Simulation summary

YMnAlO5 (Pbam), (100) surface, ending in 2 O over Y, from the bulk band edges | HSE06 | CBM depth below vacuum 3.24 eV
K3Zn2F7 (I4/mmm, No. 139), zinc antisite on the potassium site, atomic position 4e: 0, 0, 0.18 | HSE06 | (+1/-1) transition level above the valence band 4.65 eV | (+1/-1) transition level below the conduction band 1.98 eV
LaCrO3 (R-3c), (10-11) surface, ending in half a plane of LaO over O | r²SCAN+U | energy of occupied surface states above the valence band maximum 0.46 eV | empty surface state depth below E_C 0.84 eV | direction-averaged surface stress (tensile positive) 0.1 N/m
Ni3In2S2 (R-3m), (0001) surface, ending in half a plane of In over S | r2SCAN | E_vac − E_F 4.75 eV
Al11O15N (P1), N on O's site, site 1a at 0.78 0.74 0.99 | r²SCAN with HSE06 band edges | (+1/0) donor level above the valence band 0.97 eV | donor ionization energy (+1/0) 4.99 eV | acceptor ionization energy (0/-1) 1.51 eV | (0/-1) acceptor level below the conduction band 4.44 eV
(10-11) Hf4NbC5 surface (R-3m), Hf termination above C, Hf, C and Hf and, on the other side, Hf termination above C, C and Nb | r2SCAN | surface energy averaged over both terminations 3.88 J/m2 | directionally averaged mean tensile surface stress f -0.3 N/m
(31-1) Mg2Ti3O8 surface (C2/m), O termination above O and TiO, from the bulk band edges | HSE06 | CBM depth below vacuum 3.90 eV
Y3CuO6 (P-1), Zr-for-Y substitution (Zr_{Y}), 1a site (0, 0, 0), in equilibrium with the host's decomposition products | r²SCAN with HSE06 band edges (remark: further charges may be stable) | defect formation energy E^f for a mid-gap Fermi level 0.07 eV